Simulation summary

CaCNBi (space group R3m) / GGA-PBEsol / density 4.954 g/cm³ / mean distance to the nearest neighbour 1.762 Å / lattice constant a 4.281 Å / lattice constant c 17.43 Å / mean distance from the Bi site to its first shell of neighbours 2.050 Å
hafnium zirconium germanide HfZrGe2 (space group Pmmn) / GGA-PBE / density 8.982 g/cm³ / mean distance to the nearest neighbour 2.754 Å / lattice constant a 3.967 Å / lattice constant b 7.629 Å / lattice constant c 5.069 Å / mean distance from the Zr site to its 12 nearest neighbours 3.051 Å
Sn4C3Ge (space group R3m) / r2SCAN+rVV10 / density 6.510 g/cm³ / mean distance to the nearest neighbour 2.237 Å / lattice constant a 3.710 Å / lattice constant c 37.46 Å / mean distance from the Sn site to its first shell of neighbours 2.232 Å
FeAu2Ni4 (space group R-3m) / GGA-PBE / density 12.09 g/cm³ / mean distance to the nearest neighbour 2.565 Å / lattice constant a 2.704 Å / lattice constant c 44.53 Å / mean distance from the Au site to its 12 nearest neighbours 2.733 Å
iridium cobalt nickel silicide IrCoNi2Si4 (space group Pm) / GGA-PBEsol / density 8.071 g/cm³ / mean distance to the nearest neighbour 2.292 Å / lattice constant a 5.247 Å / lattice constant b 3.244 Å / lattice constant c 5.813 Å / β of the conventional cell 90.20 °
Pt-Cu-Al compound PtCuAl4 (space group P4/mmm) / r²SCAN / density 6.069 g/cm³ / mean distance to the nearest neighbour 2.525 Å / lattice constant a 4.192 Å / lattice constant c 5.707 Å / mean distance from the Pt site to its 10 nearest neighbours 2.612 Å
magnesium tin oxide Mg3SnO4 (space group Cm) / GGA-PBEsol / density 3.973 g/cm³ / mean distance to the nearest neighbour 2.007 Å / lattice constant a 10.82 Å / lattice constant b 3.501 Å / lattice constant c 11.38 Å / β of the conventional cell 97.34 °
Ti-Pt-Ni compound TiPtNi (space group Imm2) / GGA-PBEsol / density 12.39 g/cm³ / mean distance to the nearest neighbour 2.612 Å / lattice constant a 2.798 Å / lattice constant b 3.538 Å / lattice constant c 8.169 Å / mean distance from the Ti site to its 12 nearest neighbours 2.673 Å